At the r2SCAN+rVV10 level, GeSe<sub>3</sub>S (space group P-1) shows a net spin moment of 0.00 Bohr magnetons per atom. According to r2SCAN+U, Fe<sub>6</sub>AlTi<sub>4</sub>O<sub>20</sub>As (space group C2) has a net spin moment of 0.00 Bohr magnetons per atom. At the r2SCAN level, Ru<sub>2</sub>Ba<sub>3</sub>O<sub>7</sub> (space group I4/mmm) (remark: the magnetic order is undecided) shows a net spin moment of 0.34 Bohr magnetons per atom. At the r2SCAN+rVV10 level, Mn<sub>2</sub>GeTaSe<sub>6</sub> (space group P3m1) (remark: the magnetic order is undecided) shows a net spin moment of 0.04 Bohr magnetons per atom. According to r2SCAN, NiCo<sub>2</sub>FeLa<sub>4</sub>Si<sub>4</sub> (space group P-42m) has a net spin moment of 0.09 Bohr magnetons per atom. According to r2SCAN, Ti<sub>3</sub>Si (space group Cmcm) has a net spin moment of 0.00 Bohr magnetons per atom. According to r2SCAN, SnMg<sub>3</sub> (space group Pm-3m) has a net spin moment of 0.00 Bohr magnetons per atom. At the r2SCAN+rVV10 level, ordered BiSb<sub>1.5</sub>P<sub>1.5</sub> (space group C2/m) shows a net spin moment of 0.00 Bohr magnetons per atom. According to r2SCAN, TaCo3 (space group P63/mmc) has a net spin moment of 0.00 Bohr magnetons per atom. At the r2SCAN+U level, Fe<sub>9</sub>F<sub>31</sub> (space group P1) shows a net spin moment of 0.12 Bohr magnetons per atom. At the HSE06 level, Sn<sub>3</sub>Hf<sub>4</sub>PtNi<sub>4</sub>Ac<sub>4</sub>Sb<sub>2</sub>F<sub>10</sub> (space group P3m1) shows a net spin moment of 0.00 Bohr magnetons per atom. According to r2SCAN, Co5Si3 (space group P63/mcm) has a net spin moment of 0.59 Bohr magnetons per atom. According to r2SCAN+rVV10, VTiAgO<sub>5</sub> (space group Cc) has a net spin moment of 0.00 Bohr magnetons per atom. According to HSE06+D3, C<sub>28</sub>H<sub>30</sub>O<sub>2</sub>N<sub>8</sub>Se<sub>8</sub>S<sub>4</sub> (space group P-1) has a net spin moment of 0.00 Bohr magnetons per atom. According to r2SCAN+rVV10, Ir2VO7 (space group Immm) (remark: the magnetic order is undecided) has a net spin moment of 0.04 Bohr magnetons per atom. According to r2SCAN+rVV10, HfAg<sub>2</sub>GeO<sub>5</sub> (space group Pna2<sub>1</sub>) has a net spin moment of 0.00 Bohr magnetons per atom.